Computed values

- ordered Hg0.25Mg0.75Se0.75Te0.25 (P3m1, #156), biaxially strained by -1.2% in the (11-20) plane: r²SCAN+D3(BJ)-ATM mean atomic volume 28 Å³ per atom